orthorhombic Cu$_{2}$SiSe$_{3}$ [Imm2] (at the lattice parameters of Cu$_{2}$SiS$_{3}$) was studied in MS1 (remark: doubtful: the gap is so narrow that the bands may be crossed or inverted), where its calculated band gap equals 0.1 eV.